First-principles data

With LAK on r²SCAN geometries, we obtain for an O atom (neighbours Ga at 2.06 Å (which has 4 O), In at 2.09 Å (4 O), In at 2.20 Å (6 O), In at 2.63 Å (6 O); 2.82 Å from the defect) at an O vacancy (charge +1; the missing O was bonded to 3 In and 1 Ga; nearest metals Ga at 1.7 Å, In at 1.9 Å, In at 2.4 Å, In at 3.2 Å and Ga at 3.4 Å) in amorphous oxide of In and Ga in the atomic ratio 3:1 (remark: a learned potential made the glass; it may ionize in a larger cell; this form is never the stable one in HSE06) an integrated s spin density within the atom's PAW sphere of 0.014 electrons and a n_p↑ − n_p↓ within the atomic PAW sphere of 0.068 electrons.